First-principles data

[r2SCAN+SOC] In3AgAu2YCa2(010) slab in Amm2, No. 38, film thickness 13.5 Å (remark: doubtful: it includes the strain energy of another functional's geometry): surface energy per unit area = 1.02 J m-2
[SevenNet-0 (machine-learned potential)] Rb3CrH6 in Fm-3m: bulk modulus = 18 GPa
[TASK] Rb2TeCl4I2 in I4/m, No. 87: direction-averaged hole mass m_h (harmonic mean) = 1.481 m_0
[DFT-HSE06] B2 InPd, Sb_Pd center, 1 out of 16: N(E) within ~0.4 eV of E_F = 0.269 states/eV per atom
[DFT-r2SCAN] NaCl-type tin selenide(110) slab, film thickness 14.7 Å: surface energy per unit area = 0.34 J m-2
[PET-OMAD-S (machine-learned potential)] Be2Ge2PAs3 in C2, No. 5, Pb_Ge center, 1 out of 8: substitution energy E_sub = 1.03 eV
[PBEsol+SOC] AgAuMg2, (110) slab, approximately 9 Å thick, with Pd on the outermost Ag sites (remark: doubtful): N(E) within ~0.2 eV of E_F = 0.397 states/eV per atom
[HISS] PdPt14Mn in P4/mmm, No. 123: N(E) within ~0.4 eV of E_F = 0.520 states/eV per atom, spin polarization around the Fermi energy = -47.91 %, maximum atom-resolved spin moment = 4.405 Bohr magnetons
[DFT-HSE06] Ir3Ge in I4/mcm, No. 140, neutral V_Ge center, 32-atom supercell, Ir-rich conditions (remark: doubtful: it includes the strain energy of another functional's geometry): formation energy = 3.08 eV
[r2SCAN+SOC] CdKFr2F6 in I4/m, No. 87, neutral V_F center (site 1 of 2), 30 atoms per supercell (remark: doubtful: a label or description may not fit the structure that was computed): N(E) within ~0.4 eV of E_F = 0.577 states/eV per atom
[DFT (LDA)] Cu2Nb(100) slab in I4/mmm, No. 139, film thickness 4.1 Å: N(E) within ~0.2 eV of E_F = 0.943 states/eV per atom
[HISS] FeCu3Sb4Te4 in Pm (remark: not the ground state): magnetic moment per atom = 0.25 μB per atom
[DFT-PBEsol] YNbSi in P4/nmm, (100) surface, 9.9 Å film: N(E) within ~0.2 eV of E_F = 1.106 states/eV per atom
[DFT-PBEsol] Mg2C in Fm-3m, Nb substituting for Mg, 1 in 32 (remark: doubtful): computed largest E_g near the Fermi energy = 0.842 eV
[PET-OMat-S (machine-learned potential)] Ir6HfSi4 in P-6m2, No. 187, neutral V_Ir center (12-fold site), 33-site supercell, all Δμ = 0 relative to the elemental phases: formation energy = 1.70 eV
[DFT-r2SCAN] chalcopyrite copper aluminum disulfide, P_Al center, 1 out of 8: lattice constant a = 5.284 angstrom, c-axis lattice parameter = 10.56 angstrom, mean distance between the dopant and its 4 nearest neighbours = 2.374 angstrom, relative change in volume per atom = 0.525 %